First-principles data

Task: estimate the transition-state theory on HSE06-D3(BJ)//r2SCAN+rVV10 result for the reaction O-H* + Ru(acac)2(CO)2 → O-Ru(acac)(CO)2* + Hacac (Ru(acac)2(CO)2 = bis(acetylacetonato)dicarbonylruthenium) at a full inhibitor layer of bis(dimethylamino)dimethylsilane (bound by SiMe2(NMe2)2 + H* → SiC4H12N* + C2H7N; 2.1 per nm²), less one molecule per cell, on a-SiO<sub>2</sub> (4.1 OH/nm²) (1.45 nm² cell, gas at 10 Pa) (remark: not checked against measurements; one patch of a glass that a learned potential made; the reference layer relaxed to a lower form; the slab has a lower form; with estimated vibrations).
Answer: Arrhenius activation energy referenced to the adsorbed state at 250 °C 1.72 eV, log10 of the forward rate constant from the adsorbed state (s⁻¹) at 250 °C -4.9, lg(k<sub>rev</sub>/s⁻¹), T = 250 °C 8.8, Arrhenius activation energy for desorption of the gaseous product at 250 °C 0.69 eV, log10 of the first-order rate constant for desorption of the gaseous product in s⁻¹ at 250 °C 12.2 and log10 of the reactive sticking coefficient at 250 °C -13.3

Task: estimate the transition-state theory on optB88-vdW//r2SCAN+rVV10 result for the reaction Ru(EtCp)2 → C14H17Ru* + H* (by C-H scission; Ru(EtCp)2 = bis(ethylcyclopentadienyl)ruthenium) at a full inhibitor layer of acetylacetone (enol) (bound by Hacac → C5H7O2* + ½ H2; 2.7 per nm²) on bare Cu(111) (1.48 nm² cell, gas at 10 Pa) (remark: not checked against measurements; an unconfirmed saddle; the inhibitors move aside, over an unknown barrier; with estimated vibrations).
Answer: Arrhenius activation energy referenced to the adsorbed state at 250 °C 1.79 eV, log10 of the forward rate constant from the adsorbed state (s⁻¹) at 250 °C -3.4, lg(k<sub>rev</sub>/s⁻¹), T = 250 °C 8.5 and log10 of the reactive sticking coefficient at 250 °C -14.1

Task: estimate the transition-state theory on ωB97M-V//r2SCAN+rVV10 result for the reaction O-H* + Ru(dmbd)(CO)3 → O-Ru(CO)3(dmbd·H)* (Ru(dmbd)(CO)3 = tricarbonyl(2,3-dimethylbutadiene)ruthenium) on β-Si3N4(0001) with 6.0 OH and 6.0 NH per nm² (1.50 nm² cell, gas at 10 Pa) (remark: r2SCAN+rVV10 missed its lab check on sticking probabilities; the saddle may be that of another motion; the slab has a lower form).
Answer: Arrhenius activation energy referenced to the adsorbed state at 250 °C 1.23 eV, log10 of the forward rate constant from the adsorbed state (s⁻¹) at 250 °C 0.7, lg(k<sub>rev</sub>/s⁻¹), T = 250 °C 3.8 and log10(r<sub>fwd</sub> / s⁻¹) per site at 250 °C, reverse reaction neglected -7.7

Task: estimate the transition-state theory on optB88-vdW//r2SCAN+rVV10 result for the reaction C4H10N* + H2O → BuNH2 + OH* at a full inhibitor layer of butylamine (bound by BuNH2 + OH* → C4H10N* + H2O; 4.2 per nm²) on a-HfO<sub>2</sub> (6.7 OH/nm²) (1.19 nm² cell, gas at 10 Pa) (remark: r2SCAN+rVV10 missed its lab check on layers' densities and losses; a higher saddle may lie on the way; a lower path may exist; an unconfirmed saddle; one patch of a glass that a learned potential made; with estimated vibrations).
Answer: Arrhenius activation energy referenced to the adsorbed state at 250 °C 1.06 eV, log10 of the forward rate constant from the adsorbed state (s⁻¹) at 250 °C 5.5, lg(k<sub>rev</sub>/s⁻¹), T = 250 °C 7.3 and log10 of the reactive sticking coefficient at 250 °C -4.4

Q: What does transition-state theory on optB88-vdW//r2SCAN+rVV10 give for the reaction [C2H4O]H* + MoO2Cl2 → [C2H4O]MoO2Cl* + HCl at a full inhibitor layer of ethanol (bound by EtOH → C2H5O* + ½ H2; 4.2 per nm²), less one molecule per cell, on clean (111) facet of Pt (1.67 nm² cell, gas at 10 Pa) (remark: not checked against measurements; a higher saddle may lie on the way; a lower path may exist; an unconfirmed saddle; with estimated vibrations)?
A: The Arrhenius activation energy referenced to the adsorbed state at 400 °C is 1.01 eV, the log10 of the forward rate constant from the adsorbed state (s⁻¹) at 400 °C is 5.7, the lg(k<sub>rev</sub>/s⁻¹), T = 400 °C is 9.8 and the log10 of the reactive sticking coefficient at 400 °C is -4.9.

Task: estimate the transition-state theory on optB88-vdW//r2SCAN+rVV10 result for the reaction WOCl4 → WOCl3* + Cl* at a full inhibitor layer of butanethiol (bound by BuSH → C4H9* + S* + ½ H2; 2.7 per nm²) on clean (110) facet of W (1.48 nm² cell, gas at 10 Pa) (remark: not checked against measurements; an unconfirmed saddle; each molecule is taken to wait as the bound ion; the adsorbed precursor is ionized, so this holds only at about one per cell; the inhibitors move aside, over an unknown barrier; the top may be a constrained point on the way into the layer; with estimated vibrations).
Answer: Arrhenius activation energy referenced to the adsorbed state at 400 °C 0.63 eV, log10 of the forward rate constant from the adsorbed state (s⁻¹) at 400 °C 7.5 and log10(r<sub>fwd</sub> / s⁻¹) per site at 400 °C, reverse reaction neglected 4.0

Task: estimate the transition-state theory on HSE06-D3(BJ)//r2SCAN+rVV10 result for the reaction CH3S* + H2 → MeSH + H* at a full inhibitor layer of methanethiol (bound by MeSH + OH* → CH3S* + H2O; 4.5 per nm²) on amorphous Al2O3 with 7.2 OH per nm² (1.11 nm² cell, gas at 10 Pa) (remark: r2SCAN+rVV10 missed its lab check on layers' densities and losses; one patch of a glass that a learned potential made; the slab has a lower form).
Answer: Arrhenius activation energy referenced to the adsorbed state at 250 °C 1.54 eV, log10 of the forward rate constant from the adsorbed state (s⁻¹) at 250 °C -4.5, lg(k<sub>rev</sub>/s⁻¹), T = 250 °C 3.6, Arrhenius activation energy for desorption of the gaseous product at 250 °C 0.61 eV, log10 of the first-order rate constant for desorption of the gaseous product in s⁻¹ at 250 °C 9.9 and log10 of the reactive sticking coefficient at 250 °C -17.1

Task: estimate the transition-state theory on ωB97M-V//r2SCAN+rVV10 result for the reaction C4H9S* + H2 → BuSH + H* at a full inhibitor layer of butanethiol (bound by BuSH + OH* → C4H9S* + H2O; 3.0 per nm²) on hydroxylated m-ZrO<sub>2</sub>(-111) slab carrying 4.5 bridging OH per nm² (1.33 nm² cell, gas at 10 Pa) (remark: r2SCAN+rVV10 missed its lab check on layers' densities and losses; a higher saddle may lie on the way; the reference surface relaxed to a lower form; the surface rearranged as it relaxed).
Answer: Arrhenius activation energy referenced to the adsorbed state at 250 °C 0.78 eV, log10 of the forward rate constant from the adsorbed state (s⁻¹) at 250 °C 4.8, lg(k<sub>rev</sub>/s⁻¹), T = 250 °C 12.1 and log10 of the reactive sticking coefficient at 250 °C -15.1

Task: estimate the transition-state theory on optB88-vdW//r2SCAN+rVV10 result for the reaction Ge-H* + SiH2Cl2 → Ge-Cl* + SiH3Cl on Ge(100)-(2×1), with one H on each dimer atom (1.28 nm² cell, gas at 10 Pa) (remark: r2SCAN+rVV10 missed its lab check on sticking probabilities).
Answer: Arrhenius activation energy referenced to the adsorbed state at 250 °C 1.16 eV, log10 of the forward rate constant from the adsorbed state (s⁻¹) at 250 °C 1.2, lg(k<sub>rev</sub>/s⁻¹), T = 250 °C 1.7 and log10 of the reactive sticking coefficient at 250 °C -12.0

Task: estimate the transition-state theory on rev-vdW-DF2//r2SCAN+rVV10 result for the reaction MoCl5 → MoCl5* (between the inhibitors) at a full inhibitor layer of benzotriazole (bound by benzotriazole → C6H4N3* + ½ H2; 5.0 per nm²), less one molecule per cell, on bare TiN(100) (1.78 nm² cell, gas at 10 Pa) (remark: not checked against measurements; from a constrained structure, not a true saddle; its electronic state is in doubt; the adsorbed precursor is ionized, so this holds only at about one per cell; the top may be a constrained point on the way into the layer; with estimated vibrations).
Answer: Arrhenius activation energy referenced to the adsorbed state at 400 °C 1.72 eV, log10 of the forward rate constant from the adsorbed state (s⁻¹) at 400 °C -0.7 and log10(r<sub>fwd</sub> / s⁻¹) per site at 400 °C, reverse reaction neglected -7.7

Q: What does transition-state theory on optB88-vdW//r2SCAN+rVV10 give for the reaction C6H13S* + H2O → HexSH + OH* at a full inhibitor layer of hexanethiol (bound by HexSH → C6H13S* + ½ H2; 5.7 per nm²) on bare Ru(0001) (1.57 nm² cell, gas at 10 Pa) (remark: r2SCAN+rVV10 missed its lab check on layers' densities and losses; a higher saddle may lie on the way)?
A: The Arrhenius activation energy referenced to the adsorbed state at 250 °C is 1.12 eV, the log10 of the forward rate constant from the adsorbed state (s⁻¹) at 250 °C is 1.3, the lg(k<sub>rev</sub>/s⁻¹), T = 250 °C is 11.6 and the log10 of the reactive sticking coefficient at 250 °C is -22.8.

Q: What does transition-state theory on optB88-vdW//r2SCAN+rVV10 give for the reaction O-H* + hexyne → O-(hexyne·H)* (hexyne = 3-hexyne) on Cu<sub>2</sub>O(100) with 5.6 bridging OH per 100 Å² (model for the native oxide on copper) (1.43 nm² cell, gas at 10 Pa) (remark: r2SCAN+rVV10 missed its lab check on sticking probabilities; a lower path may exist)?
A: The Arrhenius activation energy referenced to the adsorbed state at 250 °C is 1.36 eV, the log10 of the forward rate constant from the adsorbed state (s⁻¹) at 250 °C is -1.8, the lg(k<sub>rev</sub>/s⁻¹), T = 250 °C is -5.5 and the log10 of the reactive sticking coefficient at 250 °C is -11.8.